Calculated properties

[MACE-MPA-0+D3(BJ) (machine-learned potential)] wurtzite ZnO (P63mc), (10-10)-oriented surface, 11.2 Å film: E_surf = 1.21 J/m^2
[DFT (PBE)] ordered PdGe0.5Si0.5 (P21/m), (010)-oriented surface, 3.5 Å film (remark: doubtful: it includes the strain energy of another functional's geometry): E_surf = 1.14 J/m^2
[DFT (PBEsol)] potassium magnesium oxide (K6MgO4) (P63mc), neutral antisite K on the Mg sublattice, 44-atom cell, from the pure elements: formation energy = 4.70 eV
[DFT (PBEsol)] lead tin oxide (PbSn3O8) (Cmmm), (100)-oriented surface, 6.8 Å film: E_surf = 0.96 J/m^2
[r2SCAN meta-GGA] RuCuAl4 (R-3m), (11-20) surface, 6.1 Å film: theoretical electronic band gap = 0.00 eV
[HSE06@PBE] GeS2 (P42/nmc), freestanding sheet, 3 layers: theoretical Eg^dir = 2.475 eV
[DFT (PBE)] anti-NiAs-type NbN, S-on-N substitution, 1 in 18: substitutional energy = 3.08 eV
[DFT (PBE)] europium lead sulfide (EuPbS2) (R-3m): heat of formation = -1.34 eV per atom